DFT results

a-HfO2 with a surface OH coverage of 6.7 per nm², reaction HfCl4 → HfCl3* + Cl* at a full inhibitor layer of 1,2-ethanedithiol (bound by ethanedithiol + OH* → C2H5S2* + H2O; 3.3 per nm²), less one molecule per cell,, at a gas pressure of 10 Pa, in a 1.19 nm² simulation cell
functional: transition-state theory on r2SCAN+rVV10
remark: not checked against measurements; from a constrained structure, not a true saddle; one patch of a glass that a learned potential made; the inhibitors move aside, over an unknown barrier; the product can fall back, so it assumes a further step that takes 1 s; the top may be a constrained point on the way into the layer; with estimated vibrations
log10 of the site-normalized net reaction rate in s⁻¹ at 150 °C, with competing channels neglected: -0.3
log10 of the site-normalized net reaction rate in s⁻¹ at 250 °C, with competing channels neglected: -1.2
log10 of the site-normalized net reaction rate in s⁻¹ at 350 °C, with competing channels neglected: -3.1